[PBE] SrFeF4 (I4/mcm, tetragonal): E_form = -2.9 eV/atom
[r2SCAN] Sr3Co2O6 (Immm, orthorhombic): average volume per atom = 13 Å3/atom
[HSE06 with 10% exact exchange] CoMn2O6 (P42/mnm, tetragonal), share: 10: band gap calculated using HSE06 with 10% Hartree–Fock exchange = 0.51 eV
[r2SCAN] Ba4Nb4O11 (P4/mmm, tetragonal): average volume per atom = 15 Å3/atom